Calculated properties

- (0001)-oriented corundum-type indium oxide surface (R-3c), 9.7-Å-thick slab: GGA-PBEsol CBM depth below vacuum 5.09 eV [experiment: In2O3 (Ia-3): electron affinity 4.5 eV]
- rhombohedral indium monotelluride (R3m), 2D slab, 2 layers thick: HSE06@PBE CBM depth below vacuum 3.77 eV
- (010)-oriented monoclinic zirconia surface, 10.5-Å-thick slab: GGA-PBE CBM depth below vacuum 1.64 eV [experiment: ZrO2 (phase not stated): electron affinity 2.07 eV]
- (001)-oriented monoclinic zirconium titanate surface (P2_1), 5.1-Å-thick slab: GGA-PBE CBM depth below vacuum 1.88 eV
- hexagonal lead iodide (P6_3mc), 2D slab, 2 layers thick: PBEsol+D3(BJ) CBM depth below vacuum 3.93 eV
- PbTiCl3I3 (P3), sheet, 1 layer: GGA-PBE CBM depth below vacuum 5.12 eV
- (11-20)-oriented O3-type sodium chromium disulfide surface (R-3m), 7.1-Å-thick slab: GGA-PBEsol CBM depth below vacuum 3.92 eV
- (111)-oriented diamond-cubic germanium surface (Fd-3m), H-capped slab of thickness 16.4 Å: GGA-PBE CBM depth below vacuum 4.07 eV
- rhombohedral Sb2SeTe2 (R3m), 2D slab, 2 layers thick: LAK (remark: doubtful) CBM depth below vacuum 3.79 eV
- (0001)-oriented hexagonal sodium bismuthide surface (P6_3/mmc), 4.8-Å-thick slab: HSEsol CBM depth below vacuum 2.44 eV
- orthorhombic H2CrO2 (Cmc2_1), 2D slab, 2 layers thick: r²SCAN (remark: not the ground state) CBM depth below vacuum 1.62 eV
- NaYF4 (R-3m), (11-20) surface, 7.7 Å film: vdW-DF CBM depth below vacuum 1.50 eV
- trigonal HfZr2Se6 (P-31m), 2D slab, 1L: PBE0@PBE CBM depth below vacuum 4.37 eV
- MoPBr (P63mc), sheet, 1 layer: r²SCAN+D3(BJ)-ATM (remark: doubtful) CBM depth below vacuum 5.87 eV
- w-BN (P63mc), (11-20) surface, 7.6 Å film: GGA-PBE CBM depth below vacuum 2.53 eV [experiment: BN (cubic, F-43m): electron affinity -0.3 eV]
- orthorhombic MgGeN2 (Pna21), (100) surface, 10.9 Å film: WC CBM depth below vacuum 3.15 eV